{"formula": "HfZr2TiN4", "sg": "P-6m2", "case": "(11-20) surface, 7.7 Å film", "xc": "r2SCAN+SOC", "remark": "doubtful: it includes the strain energy of another functional's geometry", "surface energy [J/m²]": 2.56}